Calculated properties

Within r²SCAN-D4//PBE0-D3(BJ), the gas-phase reaction Si(OH)(OtBu)3 → Si(OH)2(OtBu)2 + Me2C=CH2 (remark: not checked against measurements) is found to have an activation enthalpy at 298 K (one step) of 208.1 kJ/mol. the gas-phase protolysis IrF6 + HCOOH → Ir(HCOO)F5 + HF was studied in PBE0-D3(BJ)//ωB97X-D3(BJ) (remark: the same calculation in ωB97M-V missed its lab check on activation energies; strong spin-orbit coupling is left out), where its activation enthalpy at 298 K (from separated reactants, quartet path) equals 145.8 kJ/mol.